Calculated properties

Crystal, Space group, Theory, Calculated band gap [eV]
BeSi4O9, No. 5, DFT-r2SCAN, 6.45
CsSbSe2, No. 164, DFT-r2SCAN, 2.28